compound; case; theory; remark; result
clean α-Al2O3(0001) surface; F atom (bonded to S, and to Al of the surface) of intact adsorbed SF6, coverage = 0.73/nm2; r2SCAN ΔSCF on r2SCAN+rVV10 geometries; "its lab check passed, but had no case like this; less sure, as electrons probably drifted into a level that the hole pulls down"; F 1s XPS peak position on a binding-energy scale zeroed at the adsorbate-free surface's vacuum level and calibrated with one measured line 694.52 eV
clean (001) face of TiSi2 in the C54 structure; "F atom (bonded to Ti of the surface; one of 2 alike) of reacted F2 (split into 2 × F (on Ti)), coverage = 0.64/nm2"; r2SCAN ΔSCF on r2SCAN+rVV10 geometries; "its lab check passed, but had no case like this; the thin slab distorts; the surface is metastable, as it has a lower form; other products may be lower"; F 1s XPS peak position on a Fermi-referenced binding-energy scale calibrated with one measured line 683.78 eV
gaseous phosphorus pentafluoride (PF5); "F atom (bonded to P; F-P 1.58 Å; one of 2 alike), isolated molecule"; r2SCAN ΔSCF on r2SCAN+rVV10 geometries; -; "F 1s binding energy (referenced to the vacuum level, calibrated to one measured line) 694.15 eV; ΔBE(F 1s) vs. F bonded to H in HF(g) -0.15 eV; initial-state contribution to the F 1s core-level shift relative to F bonded to H in gas-phase HF 0.92 eV; screening term in ΔEB(F 1s) relative to H-bound F in HF(g) -1.07 eV"
(2×2)-O_hcp/Ru(0001) at θ_O = 0.25; "F atom (in F3S, which has no bond to the surface; bonded to S; one of 3 alike) of reacted SF6 (split into F3S (with no bond to the surface) and 3 × F (on Ru)), coverage = 0.99/nm2"; r2SCAN ΔSCF on r2SCAN+rVV10 geometries; "its lab check passed, but had no case like this; other products may be lower; a charge-transfer final state, so the main line may lie higher"; F 1s XPS peak position on a Fermi-referenced binding-energy scale calibrated with one measured line 687.06 eV
bare NiAl(110); "F atom (bonded to Ta, and to Al of the surface; one of 2 alike) of intact adsorbed TaF5, coverage 1.08 per nm²"; r2SCAN ΔSCF on r2SCAN+rVV10 geometries; its lab check passed, but had no case like this; F 1s XPS peak position on a Fermi-referenced binding-energy scale calibrated with one measured line 685.03 eV
hydroxylated monoclinic HfO2(-111), with 2.3 terminal OH and 2.3 bridging OH per nm²; F atom (bonded to 3 Hf of the surface) of reacted NF3 (split into FN (on O) and 2 × F (on Hf)), coverage 0.76 per nm²; r2SCAN ΔSCF on r2SCAN+rVV10 geometries; "its lab check passed, but had no case like this; other products may be lower"; F 1s XPS peak position on a binding-energy scale zeroed at the adsorbate-free surface's vacuum level and calibrated with one measured line 690.66 eV
Si(100)(2×1) with 0.5 ML OH and 0.5 ML H paired on each dimer, with OH confined to one side of the row; "F atom (bonded to Si of the surface; one of 2 alike) of reacted SF6 (split into F4S (with no bond to the surface) and 2 × F (on Si)), coverage = 0.85/nm2"; PBEsol ΔSCF on r2SCAN+rVV10 geometries; "its lab check passed, but had no case like this; other products may be lower"; F 1s XPS peak position on a binding-energy scale zeroed at the adsorbate-free surface's vacuum level and calibrated with one measured line 690.09 eV
bare Co(0001); "F atom (in F5Mo; bonded to Mo) of the adsorbed product of the step MoF6 → MoF5* + F*, coverage 1.19 per nm²"; PBEsol ΔSCF on r2SCAN+rVV10 geometries; "its lab check passed, but had no case like this; the product may have lower forms"; F 1s XPS peak position on a Fermi-referenced binding-energy scale calibrated with one measured line 683.42 eV
clean TiN(100) slab; "F atom (in F5Mo; bonded to Mo) of the adsorbed product of the step MoF6 → MoF5* + F*, coverage = 0.86/nm2"; r2SCAN ΔSCF on r2SCAN+rVV10 geometries; "its lab check passed, but had no case like this; the program warned about the relaxation's electronic state; may be in another magnetic state; the product may have lower forms; may include a change of magnetic state"; F 1s XPS peak position on a Fermi-referenced binding-energy scale calibrated with one measured line 682.56 eV
pristine NiSi(010) in the Pnma setting with b as the smallest lattice parameter; "F atom (in F5W; bonded to W; F-W 1.91 Å; one of 3 alike) of reacted WF6 (split into F5W (on Si) and F (on Si)), coverage = 0.89/nm2"; RPBE ΔSCF on r2SCAN+rVV10 geometries; "its lab check passed, but had no case like this; the thin slab distorts; the surface is metastable, as it has a lower form; other products may be lower"; F 1s XPS peak position on a Fermi-referenced binding-energy scale calibrated with one measured line 684.30 eV
Ir(111) surface with a 1/4 ML (2×2) oxygen overlayer in fcc hollow sites; "F atom (bonded to C; one of 6 alike) of intact adsorbed hexafluoroacetylacetone (enol), coverage = 0.98/nm2"; r2SCAN ΔSCF on r2SCAN+rVV10 geometries; "its lab check passed, but had no case like this; a bond of the surface opens"; F 1s XPS peak position on a Fermi-referenced binding-energy scale calibrated with one measured line 686.83 eV
amorphous InGaZnO4 with 6.9 OH groups/nm²; "F atom (in F5W; bonded to W, and to Ga of the surface) of the adsorbed product of the step O-H* + WF6 → O-WF5* + HF, coverage = 0.86/nm2"; r2SCAN ΔSCF on r2SCAN+rVV10 geometries; "its lab check passed, but had no case like this; one small patch, and a learned potential made the glass; the surface is metastable, as it has a lower form; the product may have lower forms"; F 1s XPS peak position on a binding-energy scale zeroed at the adsorbate-free surface's vacuum level and calibrated with one measured line 690.46 eV